First-principles data

HfZrNi2Sn2 (R3m)
functional: DFT-LDA
effective mass of electrons: 0.51 m_e

Ba3Ti2O7 (Fmm2), +2% biaxial strain in the (001) plane
functional: r2SCAN+rVV10
effective mass of electrons: 1.04 m_e